Calculated properties

| formula | symmetry | system | theory | remark | result | experiment |
|---|---|---|---|---|---|---|
| Ag | Fm-3m | Fe substituting for Ag, 1 in 27 | DFT-PBE | doubtful | substitutional energy 1.32 eV | - |
| triclinic Ga$_2$O$_3$ (gallium sesquioxide) | P-1 | neutral missing O atom (v$_{O}$) (site 1 of 3), 30-atom cell | HSE06@PBE | - | theoretical largest energy gap near the Fermi level 3.123 eV; theoretical occupied-unoccupied gap 3.123 eV | undoped Ga2O3 (C2/m): band gap = 4.9 eV (bulk) |